Within LAK, Ag_Zn in tetragonal GaInZnTe4 (I-4) (substitution level 1/5) is found to have a calculated widest gap near the Fermi level of 1.394 eV and a calculated gap between filled and empty levels of 0.000 eV.

Within PBE+D3, In_Se^0 (site 1 of 3) in trigonal GaIn3Se3S (P3m1) (32-atom supercell) is found to have a calculated widest gap near the Fermi level of 0.280 eV and a calculated gap between filled and empty levels of 0.000 eV.

Within HSE06@PBE, GeSi9 (Cm) (remark: doubtful: the k-points may have missed a band edge, or a crossing of bands) is found to have a calculated widest gap near the Fermi level of 1.239 eV and a calculated gap between filled and empty levels of 1.239 eV.

Within HSEsol, I_S in hexagonal Al2SeS (P-6m2) (substitution level 1/18) is found to have a calculated widest gap near the Fermi level of 1.466 eV, a calculated gap between filled and empty levels of 0.104 eV, a net spin moment of the cell of 1 μB and a largest spin moment on one atom of 0.011 μB.

Within mBJ, N substituting for O in LiAlO2 (P41212) (12.5% N) (remark: doubtful) is found to have a calculated widest gap near the Fermi level of 4.308 eV.

Within HSE06, Zn_Ca (5-fold site) in triclinic Mg4Ca2AsN3 (P1) (substitution level 1/6) is found to have a calculated widest gap near the Fermi level of 1.166 eV and a calculated gap between filled and empty levels of 1.166 eV.

Sb substituting for Se in a sheet of GeSe (under -1% of biaxial strain in its plane, 1 in 16) was studied in PBE, where its calculated widest gap near the Fermi level equals 1.253 eV and its calculated gap between filled and empty levels equals 0.431 eV.

Within PBE, V_Y^0 (site 2 of 3) in B-type yttrium oxide (30-atom supercell) is found to have a calculated widest gap near the Fermi level of 3.833 eV and a calculated gap between filled and empty levels of 0.000 eV. Experiment gives undoped Y2O3 (Ia-3) a band gap of 5.6 eV (approximate).